Crystal, Space group, System, Theory, Remark, Result
α-quartz SiO2, P3221, "S on O's site next to interstitial Cu, charge 0, spin 1/2, about C1 symmetry, nucleus: Cu with 2 O at 2.15 to 2.22 Å, 1 S at 2.22 Å and 1 Si at 2.26 Å, part of the defect and with the most spin", DD-PBE0 on HSE06 geometries, this charge is never the stable one, N↑ − N↓ in the atom's Voronoi cell 0.298 electrons
ordered Hf0.5Zr0.5O2, Pc, "tantalum–yttrium complex (Ta_Hf–Y_Hf), polar orthorhombic phase, Hf and Zr in alternate (001) planes, charge +1, spin 1/2, about C1 symmetry, nucleus: Hf with 7 O at 2.03 to 2.22 Å, 2.21 Å from the atom with the most spin", r2SCAN on HSE06 geometries, "a lower, rearranged state exists", N↑ − N↓ in the atom's Voronoi cell -0.015 electrons
hafnia, Pca21, "carbon–fluorine complex (C_O–F_O), charge +2, spin 1/2, on the O site with 3 Hf at a mean 2.10 Å and the O site with 3 Hf at a mean 2.10 Å, about C1 symmetry, nucleus: Hf with 7 O at 2.04 to 2.21 Å and 1 C at 2.85 Å, 2.85 Å from the atom with the most spin", PBEsol on HSE06 geometries, the electron may be partly the host's own, N↑ − N↓ in the atom's Voronoi cell 0.011 electrons
beta-gallium(III) oxide, -, "tellurium substituting for oxygen (Te_O), charge +1, spin 1/2, on the O site with 3 Ga at a mean 1.91 Å, about Cs symmetry, nucleus: Te with 4 Ga at 2.51 to 3.11 Å and 2 O at 2.74 Å, part of the defect and with the most spin", DFT-HSE06, this charge is never the stable one, N↑ − N↓ in the atom's Voronoi cell 0.559 electrons; spin-up minus spin-down s occupation in the atom's PAW sphere 0.021 electrons; p-projected spin magnetization within the atom's PAW sphere 0.494 electrons; d-projected spin magnetization within the atom's PAW sphere 0.002 electrons